Simulation summary

At the Boltzmann equation in r2SCAN level, SrO3 in Aea2 shows a share of the lattice thermal conductivity that is tunnelling between modes at 300 K by the Boltzmann equation in r2SCAN of 11.37 %, a ratio of the best direction's lattice thermal conductivity to the worst's at 300 K by the Boltzmann equation in r2SCAN of 1.20, a lattice thermal conductivity in its worst direction at 300 K by the Boltzmann equation in r2SCAN of 2.20 W/(m K), a mean width of the phonons, as a share of their frequency, at 300 K by the Boltzmann equation in r2SCAN of 7.72 % and a mean lattice thermal conductivity in r2SCAN at 300 K of 2.45 W/(m K). According to Boltzmann equation in r2SCAN, CuZn3GaS5 in P1 has a share of the lattice thermal conductivity that is tunnelling between modes at 300 K by the Boltzmann equation in r2SCAN of 1.70 %, a ratio of the best direction's lattice thermal conductivity to the worst's at 300 K by the Boltzmann equation in r2SCAN of 1.13, a lattice thermal conductivity in its worst direction at 300 K by the Boltzmann equation in r2SCAN of 14.76 W/(m K), a mean width of the phonons, as a share of their frequency, at 300 K by the Boltzmann equation in r2SCAN of 2.26 % and a mean lattice thermal conductivity in r2SCAN at 300 K of 15.6 W/(m K). According to Boltzmann equation in r2SCAN+rVV10, chalcopyrite MgSnAs2 in I-42d, no. 122 has a share of the lattice thermal conductivity that is tunnelling between modes at 300 K by the Boltzmann equation in r2SCAN of 0.93 %, a ratio of the lattice thermal conductivity in r2SCAN with dispersion forces at 300 K in the best direction to that in the worst of 1.04, a lattice thermal conductivity in r2SCAN with dispersion forces at 300 K in the worst direction of 12.9 W/(m K), a mean width of the phonons, as a share of their frequency, in r2SCAN with dispersion forces at 300 K of 0.8 % and a mean lattice thermal conductivity at 300 K by the Boltzmann equation in r2SCAN of 13.07 W/(m K). According to Boltzmann equation in r2SCAN, Hf3WN6 in Cmc21 has a share of the lattice thermal conductivity that is tunnelling between modes at 300 K by the Boltzmann equation in r2SCAN of 6.33 %, a ratio of the best direction's lattice thermal conductivity to the worst's at 300 K by the Boltzmann equation in r2SCAN of 1.74, a lattice thermal conductivity in its worst direction at 300 K by the Boltzmann equation in r2SCAN of 4.13 W/(m K), a mean width of the phonons, as a share of their frequency, at 300 K by the Boltzmann equation in r2SCAN of 1.64 %, a mean lattice thermal conductivity at 300 K by the Boltzmann equation in r2SCAN of 5.93 W/(m K) and a mean lattice thermal conductivity in r2SCAN at 300 K in grains of 20 nm of 2.48 W/(m K). According to Boltzmann equation in r2SCAN, YAlGeO5 in Pbam has a share of the lattice thermal conductivity that is tunnelling between modes at 300 K by the Boltzmann equation in r2SCAN of 5.75 %, a ratio of the best direction's lattice thermal conductivity to the worst's at 300 K by the Boltzmann equation in r2SCAN of 1.32, a lattice thermal conductivity in its worst direction at 300 K by the Boltzmann equation in r2SCAN of 9.27 W/(m K), a mean width of the phonons, as a share of their frequency, in r2SCAN at 300 K of 1.2 % and a mean lattice thermal conductivity in r2SCAN at 300 K of 10.9 W/(m K). At the Boltzmann equation in r2SCAN level, chromium(II,III) fluoride in C2/c, no. 15 shows a share of the lattice thermal conductivity that is tunnelling between modes at 300 K by the Boltzmann equation in r2SCAN of 14.41 % and a mean width of the phonons, as a share of their frequency, at 300 K by the Boltzmann equation in r2SCAN of 3.25 %. According to Boltzmann equation in r2SCAN+rVV10, Ga2BiAs in I-42d, no. 122 has a share of the lattice thermal conductivity that is tunnelling between modes at 300 K by the Boltzmann equation in r2SCAN of 0.96 % and a mean width of the phonons, as a share of their frequency, at 300 K by the Boltzmann equation in r2SCAN of 0.92 %. According to Boltzmann equation in r2SCAN, stannite-type CuZn2GaS4 has a share of the lattice thermal conductivity that is tunnelling between modes at 300 K by the Boltzmann equation in r2SCAN of 1.34 %, a ratio of the best direction's lattice thermal conductivity to the worst's at 300 K by the Boltzmann equation in r2SCAN of 1.06, a lattice thermal conductivity in its worst direction at 300 K by the Boltzmann equation in r2SCAN of 15.87 W/(m K), a mean width of the phonons, as a share of their frequency, at 300 K by the Boltzmann equation in r2SCAN of 2.29 % and a mean lattice thermal conductivity in r2SCAN at 300 K of 16.18 W/(m K).